[DFT-HSE06] Si occupying one C site near the interface between (112̄0)-oriented 4H-SiC and its SiO₂ overlayer, 0.5 Å into the 4H-SiC from interface 1, at a site bonded to 4 Si (remark: one site in one model; shallow levels aren't counted; includes a wider rearrangement of the stack; involves a charge that breaks a bond of the interface's own): stable charge with the Fermi level at the VBM of 4H-SiC = 2 e, stable charge with the Fermi level at the CBM of 4H-SiC = -2 e